First-principles data

Task: estimate the r2SCAN result for ScMg2Ni (space group I4/mmm, no. 139).
Answer: absorption cross section per particle volume (C_abs/V) for a small sphere immersed in water, 400 to 700 nm 22 μm²/μm³ and absorption cross section per particle volume (C_abs/V) for a small sphere immersed in water, 700 to 1350 nm 6.8 μm²/μm³

Task: estimate the r2SCAN result for LaPd2PtSi (space group I4mm, no. 107).
Answer: mean atomic volume 18.7 Å³/atom

Task: estimate the r2SCAN result for HfNb5 (space group Cmmm).
Answer: plasma energy ħω_p 6.21 eV, root-mean-square Fermi velocity 4.26 ×10⁵ m/s, figure of merit ρ0λ 5.87 ×10⁻¹⁶ Ω m², lowest plasma frequency ωp 5.15 eV, maximum plasma frequency 6.75 eV and ρλ product along the best axis 4.93 ×10⁻¹⁶ Ω m²

Q: What does r2SCAN give for Nb4SnC2Bi (space group P-6m2, no. 187)?
A: The Nb 4d partial density of states at the Fermi level per eV per Nb atom is 0.75, the Sn 5s partial density of states at the Fermi level per eV per Sn atom is 0.033, the Sn 5p partial density of states at the Fermi level per eV per Sn atom is 0.19, the C 2p partial density of states at the Fermi level per eV per C atom is 0.080, the Bi 6s partial density of states at the Fermi level per eV per Bi atom is 0.029 and the Bi 6p partial density of states at the Fermi level per eV per Bi atom is 0.19.